{"compound": "SiO₂(101) surface (α-cristobalite) bearing 4.9 OH/nm² as single silanols", "system": "reaction O-SiHCl2* + H2O → O-SiHCl(OH)* + HCl (co-reactant's ligand exchange; following O-H* + SiHCl3 → O-SiHCl2* + HCl; the grafted Si is bonded to one O of the surface), 1.63 nm² supercell", "method": "HSE06-D3(BJ)//r2SCAN+rVV10", "remark": "not checked against measurements", "adsorption energy of the reactant before it reacts (negative values mean binding) [eV]": -0.67, "ΔE_rxn from the separated reactants to the separated products [eV]": -0.33, "E(adsorbed products) − E(separated reactants), before desorption [eV]": -0.70, "E_des (product) [eV]": 0.37}
{"compound": "Si(111), with one Br on each top Si atom", "system": "etch step (*Si)3SiBr + HBr(g) → (*Si)2SiBr2 + *SiH (HBr breaking the Si-Si back bond), 1.15 nm² cell", "method": "HSE06-D3(BJ)//r2SCAN+rVV10", "remark": "not checked against measurements", "ΔE_ads before reaction (negative if bound) [eV]": -0.22, "E(product) − E(separated reactants) [eV]": 2.23}
{"compound": "Si₀.₅Ge₀.₅(100) (2×1) reconstruction with one H on each atom of the dimers", "system": "etch step (*Ge)2(*GeH)SiH + H2O(g) → (*Ge)2SiH(OH) + *GeH2 (H2O breaking the Si-Ge dimer bond), starting geometry around one Si atom: Si-H bond of 1.49 Å, Si-Ge bonds of 2.38, 2.39 and 2.44 Å, in a cell of 1.22 nm²", "method": "rev-vdW-DF2//r2SCAN+rVV10", "remark": "not checked against measurements; one random arrangement of the alloy", "ΔE_ads before reaction (negative if bound) [eV]": -0.14, "E(product) − E(separated reactants) [eV]": -0.59, "ΔE_rxn (separated reactants → product, most favourable site found) [eV]": -0.67}
{"compound": "clean Si(001)-(2×1) with one top-layer C neighbour that is not bonded to the reaction site, at the nearest like site", "system": "reaction SiH3CH3(g) → SiH2CH3* + H* (dissociative adsorption) at the two atoms of one dimer (bare Si and bare Si), 2.36 nm² supercell", "method": "rev-vdW-DF2//r2SCAN+rVV10", "remark": "not checked against measurements", "adsorption energy of the reactant before it reacts (negative values mean binding) [eV]": -0.51, "energy of the product relative to the separated reactants [eV]": -2.14}